reaction Ir(PF3)4(g) → Ir(PF3)3(g) + PF3(g) by r2SCAN-D4//ωB97X-D3(BJ) (remark: not checked against measurements) → bond dissociation energy at 0 K 1.90 eV
transition state for the gas-phase ligand-exchange reaction Ti(CH3)Cl3 + Si2H6 → TiH(CH3)Cl2 + SiH3SiH2Cl, singlet PES by ωB97X-D3(BJ) → Ti-Cl distance (breaking bond) 2.39 Å, Ti-Cl Mayer bond order (breaking bond) 0.66, Si-H distance (breaking bond) 1.66 Å, Si-H Mayer bond order (breaking bond) 0.39, Ti-H distance (forming bond) 1.75 Å, Ti-H Mayer bond order (forming bond) 0.50
Si(CH3)(OC(CH3)(CHC(CH3)(O))) adsorbed on Ru(0001) by rev-vdW-DF2 → shortest bond from adsorbate Si to surface Ru 2.36 Å, shortest bond from adsorbate O to surface Ru 2.05 Å, shortest bond from adsorbate C to surface Ru 2.20 Å, C-Si bond length within the adsorbate 1.88 Å, Si-O bond length within the adsorbate 1.77 Å, longest O-C bond length within the adsorbate 1.47 Å
peroxo species hosting self-trapped holes (charge state +2) in amorphous InGaZnO4 from a 3 K/ps quench, mean value for sites at the upper edge of the valence band by DFT (r2SCAN) (remark: a learned potential made the glass; not checked against measurements, and a related check on crystals missed) → transition level below conduction band (+2/0) 1.45 eV, transition level above valence band (+2/0) 0.03 eV
splitting of a free HCNH molecule into neutral HNC and H fragments, parent molecule: iminomethyl radical by ωB97M-V//ωB97X-D3(BJ) (remark: not checked against measurements) → bond dissociation energy at 0 K 1.31 eV
tetragonal (P42/nmc) ZrO2 with Ce on 37.5% of the cation sites, stress-free, one quasi-random Zr20Ce12O64 cell by r2SCAN+rVV10 → density 6.532 g/cm³, effective polar phonon frequency 214 cm-1
a-InGaZnO (In:Ga:Zn = 1:3:6), O atom (neighbours Zn at 1.93 Å (which has 4 O), Zn at 1.97 Å (4 O), Zn at 1.98 Å (3 O), Zn at 2.01 Å (3 O); 1.94 Å from the defect) at an O vacancy holding one H (charge -1; as H on metal; the missing O was bonded to 1 Ga and 3 Zn; nearest metals Zn at 1.4 Å, Zn at 1.4 Å, Zn at 1.6 Å, Zn at 3.4 Å and Zn at 3.4 Å) by DFT (r2SCAN) (remark: such values missed their lab check; a learned potential made the glass; metals trap two of the electrons, and in HSE06 such forms are almost never as stable as charge +1; the sign means little, as η is near 1) → quadrupole coupling C_Q of ¹⁷O -2.18 MHz, field-gradient asymmetry η 0.91
(Sc, H) co-doped anatase TiO2 (1 Sc_Ti + 1 H_i in 16 f.u.), lowest arrangement found, stress-free, space group Pm, the ideal anatase cell's axes a ≤ b, single domain at 0 K and fixed strain by r2SCAN+rVV10 with PBEsol's Born charges and ε∞ (remark: this method missed its lab check) → mean static permittivity 46.9, static permittivity along a 61.9, static permittivity along b 53.4, static permittivity along c 25.6
a-InGaZnO (In:Ga:Zn = 2:1:2), Zn atom (bonded to 4 O; 3.62 Å from the defect) at an O vacancy holding one H (charge -1; as H on metal; the missing O was bonded to 2 In and 2 Zn; nearest metals Zn at 2.0 Å, In at 2.1 Å, In at 2.3 Å, Zn at 2.4 Å and Ga at 2.7 Å) by HSE06 on r2SCAN geometries (remark: such values missed their lab check; a learned potential made the glass; it may ionize in a larger cell; metals trap two of the electrons, and in HSE06 such forms are almost never as stable as charge +1; the sign means little, as η is near 1) → quadrupole coupling C_Q of ⁶⁷Zn 29.4 MHz
wurtzite Al0.67Sc0.33N with Zn on 18.8% of the cation sites and compensating vacancies on 6.25% of the N sites, stress-free, one quasi-random Al23Sc16Zn9N45 cell, uniform polarization reversal through the layered hexagonal structure by DFT (LDA) → spontaneous polarization (half the charge switched along c) 77.8 μC/cm²
hydrogen at the coincidence-lattice interface between Ru(0001) and the N-terminated (0001) face of WC-type TaN, one impurity atom per 1.01 nm², near-coincidence match of 16:13 surface cells, in-plane rotation 13.9°, misfit accommodated by straining TaN 2.2% and 2.2% by DFT (PBEsol) (remark: the same calculation in r2SCAN missed its lab check; an idealized interface, with no sites tried inside the TaN; the fracture surfaces are metastable) → Rice-Wang change in the work of separation per solute atom (negative if embrittling) (solute on the Ru fracture surface) -0.92 eV
a-In-Zn-O (cation ratio In:Zn = 1:1), O atom (neighbours Zn at 1.92 Å (which has 4 O), In at 2.18 Å (6 O), In at 2.23 Å (5 O), In at 2.38 Å (3 O); 3.76 Å from the defect) at an O vacancy (charge 0; the missing O was bonded to 2 In and 1 Zn; nearest metals In at 1.7 Å, Zn at 2.0 Å, In at 2.2 Å, In at 3.1 Å and Zn at 3.8 Å) by LAK ΔSCF on r2SCAN geometries (remark: not checked against measurements; a learned potential made the glass) → core-level O 1s binding-energy shift (relative to its element's mean in the defect-free film) 0.06 eV
pristine (0001) facet of α-phase Al2O3, C atom (bonded to H and 2 C) of intact adsorbed pyrrole, θ = 0.73 nm⁻² by PBEsol ΔSCF on r2SCAN+rVV10 geometries → core-level C 1s binding energy (from the vacuum level of the adsorbate-free surface, calibrated to one measured line) 290.06 eV
HfSiO4 in I41/amd, P on Si's site, charge 0, spin 1/2, about C2 symmetry, nucleus: O with 1 P at 1.60 Å and 2 Hf at 2.22 to 2.30 Å, 1.6 Å from the atom with the most spin, mean of 2 alike by hybrid DFT (HSE06) (remark: this charge is never the stable one) → net p spin on the atom (in its PAW sphere) 0.015 electrons
fluorinated monoclinic HfO2(-111) surface (18.3 F/nm²), surface F atom (bonded to Hf; 0.5 Å below the adsorbate-free surface's top heavy atom; one of 2 alike) beside intact adsorbed pyridine, θ = 0.76 nm⁻² by r2SCAN on r2SCAN+rVV10 geometries (remark: the surface is metastable, as it has a lower form; a bond of the surface opens) → Bader charge of F (ground state) -0.68 e, Bader charge of F (with the core hole, counting its charge) 0.04 e, range of the initial-state F 1s shifts over the like atoms (highest less lowest) 0.17 eV
amorphous silicon oxycarbide with 9% C and no H (modelled as Si42C10O64), one Kr atom, at one cell's lowest site, centred 3.46 Å from the nearest atom of the undisturbed glass, closest contacts Kr to O 3.47 Å and Kr to O 3.61 Å, at rest by r2SCAN+rVV10 (remark: the glass is a bond-switching model) → harmonic wavenumber of the guest with the glass held still (highest mode) 30 cm-1, harmonic wavenumber of the guest with the glass held still (2nd highest mode) 20 cm-1, harmonic wavenumber of the guest with the glass held still (3rd highest mode) 10 cm-1
an O vacancy in amorphous In-Zn oxide (In:Zn = 2:1), Fermi level at the conduction band minimum, against ½O2 by HISS (remark: a learned potential made the glass; not checked against measurements) → standard deviation over samples of the lowest formation energy plus long-range migration barrier (charge +2) 0.23 eV
the aqueous cleavage of the Ge-Sn bond of GeH3-SnH3 (a cluster model of GeSn) by HF2⁻, 3 further explicit waters, etchant at 1 mol/L, direct path with no adduct by LC-ωPBE-D3(BJ)/SMD//B3LYP-D4 (remark: this method missed its lab check) → Gibbs energy of the reactant complex relative to the separated reactants (25 °C) 28.5 kJ/mol, Gibbs energy of the first intermediate relative to the separated reactants (with the bond broken and a new group on the center, 25 °C) 136.0 kJ/mol, Gibbs energy of the second intermediate relative to the separated reactants (with the bond broken and a new group on the center, 25 °C) 138.0 kJ/mol, Gibbs energy of the third transition state relative to the separated reactants (H transfer, 25 °C) 138.2 kJ/mol, Gibbs energy of the product complex relative to the separated reactants (25 °C) 47.6 kJ/mol
elementary step *SiHCl2 → *SiCl2 + *H on tetragonal-phase MoSi2(110) with mixed Mo/Si termination by harmonic transition-state theory on optB88-vdW//rev-vdW-DF2 (remark: the same calculation in rev-vdW-DF2 missed its lab check on barriers) → log10 of the forward rate constant in s⁻¹ (200 °C) 9.3, log10 of the forward rate constant in s⁻¹ (300 °C) 10.1, log10 of the forward rate constant in s⁻¹ (400 °C) 10.7, log10 of the backward rate constant in s⁻¹ (300 °C, per site at unit coverages) 10.8
antipolar orthorhombic (Pbca) ZrO2 with Ga on 6.25% of the cation sites and Nb on 6.25% of the cation sites, stress-free, one quasi-random Zr28Ga2Nb2O64 cell by DFT (r2SCAN) (remark: not checked against measurements) → shortest edge of the pseudocubic cell 5.017 Å, middle edge of the pseudocubic cell 5.077 Å, longest edge of the pseudocubic cell 5.242 Å
In2O3 in the amorphous phase, O atom (bonded to 4 In at 2.12 to 2.24 Å), non-defective cell, melt-quench realization 3 by DFT (r2SCAN) (remark: such values missed their lab check; a learned potential made the glass) → quadrupole coupling C_Q of ¹⁷O 2.50 MHz, field-gradient asymmetry η 0.44
gaseous Hf(N(SiH3)2)(MeCp)(CH3)2 by ωB97X-D3(BJ) → dipole moment 1.84 D
O-terminated TiN(111) (1 ML of O on the sites of the next N layer, with H on one third of the O atoms), surface Ti atom (bonded to 2 O and 3 N, and to N of the adsorbate; 1.1 Å below the adsorbate-free surface's top heavy atom; one of 2 alike) beside intact adsorbed NO, θ = 1.08 nm⁻² by PBEsol ΔSCF on r2SCAN+rVV10 geometries (remark: its lab check passed, but had no case like this; an idealized termination; its calibration, in a metal, may not carry over; a bond of the surface opens) → core-level Ti 2p3/2 binding energy (from the Fermi level, calibrated to one measured line) 455.04 eV
gas-phase ion-pair formation e⁻ + MoO2Cl(OEt) → MoO2(OEt)⁺ + Cl⁻ + e⁻ by r2SCAN-D4//ωB97X-D3(BJ) (remark: not checked against measurements) → thermochemical threshold energy at 0 K 9.23 eV